When B on Al's site next to Y on Al's site in wurtzite AlN (P63mc) (charge 0, atom: Y with 5 N at 2.15 to 2.68 Å, part of the defect) is calculated with HSE06 ΔSCF on r2SCAN geometries (remark: such values missed their lab check, which had only other elements), the Y 3d core-level shift with respect to Y_Al in the 0 charge state is 0.24 eV.
We ran r2SCAN ΔSCF on Zr on Y's site next to a vacancy of O in cubic Y2O3 (Ia-3) (charge +1, on the Y site with 6 O at 2.25 to 2.33 Å, atom: Y with 5 O at 2.23 to 2.29 Å, 2.3 Å from the defect) (remark: such values missed their lab check, which had only other elements) and found that its ΔEB(Y 3d) relative to the same site in the perfect lattice is 0.03 eV, its Y 3d core-level binding energy shift relative to the average over Y sites in the perfect crystal is 0.11 eV, its initial-state contribution to the Y 3d core-level shift relative to the same site in the perfect crystal is 0.37 eV and its screening contribution to the Y 3d binding-energy shift with respect to the corresponding site in the pristine crystal is -0.34 eV.